Calculated properties

Formula	System	Theory	Remark	Hf 4f7/2 relative binding energy (substrate line set to zero) [eV]	Hf 4f7/2 initial-state shift vs. the substrate line [eV]	Relaxation contribution to the Hf 4f7/2 chemical shift with respect to the substrate peak [eV]
hydroxylated (-111) face of monoclinic-phase HfO2 bearing 2.3 terminal and 2.3 bridging OH groups per square nanometer	surface Hf atom (bonded to 6 O, and to O of the adsorbate; 1.6 Å below the adsorbate-free surface's top heavy atom) beside the adsorbed product of the step O-H* + Ir(acac)3 → O-Ir(acac)2* + Hacac, adsorbed at an areal density of 0.76/nm²	r2SCAN ΔSCF on r2SCAN+rVV10 geometries	its lab check passed, but had no case like this; the product may have lower forms; less sure for a transition metal in a compound	0.12	0.14	-0.02